C10H16N6O4S (P-1); r2SCAN+rVV10; hole mass (along b) 1.2 m_e; hole mass (at 2° from the normal to the bc plane) 47 m_e
Sc5AlSn3 (P63/mcm); DFT-r2SCAN; calculated band gap with spin-orbit coupling 0.00 eV
Pd$_{3}$Ag$_{7}$ intermetallic (C2/m); DFT-r2SCAN; calculated band gap 0.00 eV
BiCmO$_{2}$Cl$_{2}$ (P4mm); DFT-r2SCAN; electron density of states mass 0.33 m_e; effective density of conduction states at 300 K 4.7e+18 per cm³; distance to the next conduction band of its spin 1.23 eV; hole mass 3.5 m_e; hole density of states mass 9.1 m_e; effective density of valence states at 300 K 6.8e+20 per cm³
TbRe$_{2}$ intermetallic (P6$_{3}$/mmc); DFT-r2SCAN; reflectance (450 nm) 55 %; reflectance (550 nm) 60 %; reflectance (633 nm) 64 %; reflectance (650 nm) 65 %
ScAu$_{6}$In intermetallic (C2/m); DFT-r2SCAN; quadrupole coupling size (In) 83.6 MHz; highest NQR line (In) 12.8 MHz
SrSc$_{4}$In$_{5}$ intermetallic (P4/mmm); DFT-r2SCAN; interband ε2 (3 eV) 11; interband ε2 (5 eV) 9.6
rubidium hexacyanocobaltate(III) (P2$_{1}$/c); DFT-r2SCAN; bulk over shear modulus 3.05; longitudinal sound speed 3.26 km/s; transverse sound speed 1.56 km/s; mean sound speed 1.75 km/s; Debye temperature 193 K; minimum lattice thermal conductivity 0.48 W/(m K)
K$_{2}$NaI$_{3}$ (potassium sodium iodide) (Immm); r2SCAN+rVV10; calculated least direct gap with spin-orbit coupling 4.08 eV
Co$_{3}$InGe$_{2}$ (cobalt indium germanide) (P6/mmm); DFT-r2SCAN; shear modulus 82.8 GPa; Young's modulus 206 GPa; Poisson ratio 0.24; density 8.25 g/cm³; hydrostatic bulk modulus 134 GPa; universal anisotropy index 0.10
Sr$_{3}$Au$_{2}$Zn$_{4}$ intermetallic (C2/m); DFT-r2SCAN; shear modulus 15.5 GPa; Young's modulus 41.7 GPa; Poisson ratio 0.35; density 6.77 g/cm³; hydrostatic bulk modulus 42.4 GPa; universal anisotropy index 0.37
hexagonal antiperovskite Ba$_{3}$NaN; r2SCAN+rVV10; hydrostatic bulk modulus 11.8 GPa
La16Ni8O33 (I-4); r2SCAN+U; net moment 0.25 μB per atom
K$_{2}$NpPuSe$_{4}$ (potassium neptunium plutonium selenide) (P2/m); r2SCAN+rVV10; electrons per atom (filled shells, Pu 5f) 5.3; band centre from the valence band top (filled shells, Pu 5f) -1.07 eV; electrons per atom (filled shells, Se 4p) 4.7; band centre from the valence band top (filled shells, Se 4p) -2.87 eV
CoCrF$_{5}$ (cobalt chromium fluoride) (Immm); r2SCAN+U; energy above hull 68 meV/atom; density 3.85 g/cm³
CuMgScSe$_{3}$ (copper magnesium scandium selenide) (Cmcm); DFT-r2SCAN; energy above hull 109 meV/atom; cohesive energy 4.12 eV/atom; density 5.06 g/cm³
LuTeAt (Pmmn); r2SCAN shifted to the HSE06 gap+SOC; refractive index at 589 nm (along a) 3.12; refractive index at 589 nm (along b) 3.19; refractive index at 589 nm (along c) 2.77
MgMnRhPt intermetallic (F-43m); DFT-r2SCAN; nearest neighbours (Mg–Pt) 2.67 Å; nearest neighbours (Mg–Rh) 2.67 Å; nearest neighbours (Mn–Rh) 2.67 Å
Mg$_{6}$IrIn$_{2}$ intermetallic (Immm); DFT-r2SCAN; volume 21.4 Å³ per atom
Pd4GeSi3 (Pm); DFT-r2SCAN; resistivity times mean free path along worst axis 18.2 ×10⁻¹⁶ Ω m²
Ir3PdSi4 (Pm); DFT-r2SCAN; mean interband ε2 from 800 to 2500 nm 8.4
Pm$_{2}$ScRhO$_{6}$ (promethium scandium rhodium oxide) (P2$_{1}$/c); DFT-r2SCAN; volume 12.4 Å³ per atom
LaBi$_{3}$Mn$_{8}$O$_{20}$ (lanthanum bismuth manganese oxide) (Pm); r2SCAN+U; hole mass (along b) 6.2 m_e; hole mass (along c) 13 m_e
SrRhCu$_{2}$Ga$_{4}$ intermetallic (R-3m); DFT-r2SCAN; mean Bader charge (Sr) 1.37 e; mean Bader charge (Rh) -0.80 e; mean Bader charge (Cu) -0.27 e; mean Bader charge (Ga) -0.01 e